Pd₇La (space group Fm-3m) was studied in HISS, where its density of states N(E) averaged over approximately E_F ± 0.4 eV equals 0.545 states/eV per atom.
Cd incorporated on the Cu sublattice in Al₃Cu₂NiScY₂ (space group Amm2) (site fraction 1/8) was studied in r2SCAN meta-GGA, where its density of states N(E) averaged over approximately E_F ± 0.4 eV equals 0.663 states/eV per atom.
Within BEEF-vdW, Hf3Ga3AlTl5 (space group F222) is found to have a density of states N(E) averaged over approximately E_F ± 0.4 eV of 0.390 states/eV per atom and a ΔH_mix relative to HfGaAl₂ (I4/mmm) and HfGaTl₂ (I4/mmm) of 25.48 meV/atom.
Mo4NiCuAl10 (space group Pmmm) was studied in GGA-PBEsol, where its density of states N(E) averaged over approximately E_F ± 0.4 eV equals 0.464 states/eV per atom.
Within vdW-DF-cx, TaNb2AlB8 (space group P6/mmm) is found to have a density of states N(E) averaged over approximately E_F ± 0.4 eV of 0.249 states/eV per atom.
Within r2SCAN+rVV10+SOC, Mo incorporated on the Ti sublattice in Al₃Ni₂Ru₂Ti (space group Cm) (site fraction 1/4) is found to have a density of states N(E) averaged over approximately E_F ± 0.4 eV of 0.503 states/eV per atom.
Mo incorporated on the W sublattice in WVGeSi₃ (space group Amm2) (site fraction 1/6) was studied in GGA-PBEsol, where its density of states N(E) averaged over approximately E_F ± 0.4 eV equals 0.334 states/eV per atom.
Within r2SCAN+SOC, beta-Ti3Au (space group Pm-3n) is found to have a density of states N(E) averaged over approximately E_F ± 0.4 eV of 0.991 states/eV per atom.
Ge incorporated on the C sublattice (next to 6 Ti) in GaTiHfC (space group P-3m1) (site fraction 1/8) was studied in MS1, where its density of states N(E) averaged over approximately E_F ± 0.4 eV equals 0.370 states/eV per atom.
Pd substituting for Rh in NbRh (space group P4/mmm) (25% Pd) was studied in DFT-LDA, where its density of states N(E) averaged over approximately E_F ± 0.4 eV equals 0.790 states/eV per atom.
Within r2SCAN meta-GGA, the neutral Ca vacancy in SnAu₈Ca₂ (space group P-1) (calculated in a cell of 33 atoms) is found to have a density of states N(E) averaged over approximately E_F ± 0.4 eV of 0.316 states/eV per atom.
Mg2CrRh5B2 (space group P4/mbm) was studied in r2SCAN+rVV10 (remark: not the ground state), where its density of states N(E) averaged over approximately E_F ± 0.4 eV equals 0.458 states/eV per atom, its spin polarization around the Fermi energy equals 38.27 % and its maximum local spin moment equals 2.816 μ_B.
Ir4Al3Sn3 (space group P2/m) was studied in r2SCAN meta-GGA, where its density of states N(E) averaged over approximately E_F ± 0.4 eV equals 0.280 states/eV per atom.
W incorporated on the Ca sublattice in CuCaO₂ (space group P4/mmm) (25% W doping) was studied in GGA-PBEsol, where its density of states N(E) averaged over approximately E_F ± 0.4 eV equals 0.406 states/eV per atom.
Sb incorporated on the Ge sublattice in Zn₂Mg₂BaGe₂ (space group R-3m) (site fraction 1/8) was studied in GGA-PBEsol, where its density of states N(E) averaged over approximately E_F ± 0.4 eV equals 0.249 states/eV per atom.
Within HSE06 hybrid DFT, GaIn₃As₃P (space group P4/mmm) is found to have a density of states N(E) averaged over approximately E_F ± 0.4 eV of 0.428 states/eV per atom.